Computed values

Crystal & Symmetry & Case & Functional & Remark & Result \\
\hline
Fe2 Ni1 & P-3m1, trigonal & ε_biax = -3.6% in the (0001) plane, all other strains zero & CHGNet 0.3.0 (machine-learned potential) & - & energy relative to the unstrained cell 19.89 meV/atom; mean in-plane stress, positive in tension -8.955 GPa \\
ordered Si0.5Ge0.5 & Cm, monoclinic & -1.5% [100] uniaxial strain & DFT (LDA) & - & energy relative to the unstrained cell 2.171 meV/atom; uniaxial stress, positive in tension -2.171 GPa \\
Al1 As6 Ga5 & Cm, monoclinic & ε_biax = -1% in the (001) plane & GFN1-xTB (tight binding) & - & energy relative to the unstrained cell 1.508 meV/atom; mean in-plane stress, positive in tension -1.045 GPa \\
ordered PtS0.75Se0.75Te0.5 & Pm, monoclinic & +0.8% [010] uniaxial strain & PET-OMat-S (machine-learned potential) & doubtful: it relaxed to a cell whose proportions differ from the given one's by over 8% & energy relative to the unstrained cell 0.534 meV/atom; uniaxial stress, positive in tension 0.845 GPa \\
Hf2 Nb3 & Fmmm, orthorhombic & ε_biax = +0.75% in the (100) plane & PET-OMat-S (machine-learned potential) & - & energy relative to the unstrained cell 0.798 meV/atom; mean in-plane stress, positive in tension 0.836 GPa \\
Mg6CdZnSe8 & Cmmm & +0.5% biaxial strain in the (100) plane & CHGNet 0.3.0 (machine-learned potential) & - & energy relative to the unstrained cell 0.166 meV/atom; mean in-plane stress, positive in tension 0.248 GPa \\
MnFe5Se6 & P-3m1 & +2.4% biaxial strain in the (0001) plane & MACE-MPA-0 (machine-learned potential) & - & energy relative to the unstrained cell 6.201 meV/atom; mean in-plane stress, positive in tension 2.424 GPa \\
Ge4 Si5 Sn3 & P3m1, trigonal & ε_biax = -0.5% in the (0001) plane & GFN1-xTB (tight binding) & - & energy relative to the unstrained cell 0.479 meV/atom; mean in-plane stress, positive in tension -0.600 GPa \\
Ta1 W1 & Cmme, orthorhombic & ε_biax = -0.5% in the (100) plane & EAM (force field) & - & energy relative to the unstrained cell 0.957 meV/atom; mean in-plane stress, positive in tension -1.819 GPa \\
Ag1 In1 Te2 & P-4m2, tetragonal & [001]–[110] shear strain: +2.4% & DFT-PBE & - & energy relative to the unstrained cell 1.045 meV/atom; shear stress 0.454 GPa \\
MgZnO2 & P3m1 & +0.75% uniaxial strain along [0001] & PET-OMat-S (machine-learned potential) & - & energy relative to the unstrained cell 0.262 meV/atom; uniaxial stress, positive in tension 0.936 GPa \\
ordered Ba0.5Sr0.5Hf0.5Ti0.5O3 & Pmmm, orthorhombic & -3% [001] uniaxial strain, lateral dimensions fixed & DFT-PBEsol & - & energy relative to the unstrained cell 12.63 meV/atom; uniaxial stress, positive in tension -10.59 GPa \\
ordered Sn0.5Ge0.5 & P63mc, hexagonal & ε_biax = +2.4% in the (11-20) plane, all other strains zero & DFT (LDA) & - & energy relative to the unstrained cell 13.69 meV/atom; mean in-plane stress, positive in tension 3.012 GPa \\
Hf1 Nb2 O9 Pb3 & Cmmm, orthorhombic & ε_biax = +2.4% in the (001) plane, all other strains zero & DFT-PBEsol & doubtful & energy relative to the unstrained cell 19.53 meV/atom \\
wurtzite AlN & P63mc, hexagonal & ε_biax = +0.75% in the (0001) plane & AM05 & - & energy relative to the unstrained cell 1.593 meV/atom; mean in-plane stress, positive in tension 3.254 GPa \\
double perovskite Ba2CoMoO6 & - & ε_biax = +2% in the (001) plane, all other strains zero & SevenNet-l3i5 (machine-learned potential) & - & energy relative to the unstrained cell 7.368 meV/atom; mean in-plane stress, positive in tension 4.093 GPa \\
zinc-blende CdTe & F-43m & +2.4% biaxial strain in the (001) plane & bond-order (force field) & - & energy relative to the unstrained cell 5.682 meV/atom; mean in-plane stress, positive in tension 1.097 GPa \\
zinc-blende GaAs & F-43m, cubic & -0.8% [110] uniaxial strain & PBE+D3(BJ) & - & energy relative to the unstrained cell 0.509 meV/atom; uniaxial stress, positive in tension -0.884 GPa \\
Si3Ge3N8 & R3 & +3% uniaxial strain along [0001] & DFT-PBEsol & - & energy relative to the unstrained cell 11.27 meV/atom; uniaxial stress, positive in tension 11.75 GPa \\
K1 La1 O6 Ti2 & I-42m, tetragonal & +2% [001] uniaxial strain, lateral dimensions fixed & PBEsol+U & - & energy relative to the unstrained cell 4.693 meV/atom; uniaxial stress, positive in tension 6.094 GPa \\
As1 Na6 P1 Se8 & P-4, tetragonal & ε_biax = +0.75% in the (001) plane & DFT-PBEsol & - & energy relative to the unstrained cell 0.217 meV/atom; mean in-plane stress, positive in tension 0.303 GPa \\
Au3 Cu3 Sn2 & Amm2, orthorhombic & +3% [100] uniaxial strain & PET-OMat-S (machine-learned potential) & - & energy relative to the unstrained cell 1.766 meV/atom; uniaxial stress, positive in tension 1.093 GPa \\
ordered NbAs0.5P0.5 & Imm2, orthorhombic & -1.5% [010] uniaxial strain & PET-OMAD-S (machine-learned potential) & - & energy relative to the unstrained cell 1.810 meV/atom; uniaxial stress, positive in tension -2.365 GPa \\
Ga2TeSe & R3m & +2% biaxial strain in the (0001) plane, other dimensions held & DFT (LDA) & - & energy relative to the unstrained cell 6.978 meV/atom; mean in-plane stress, positive in tension 2.048 GPa \\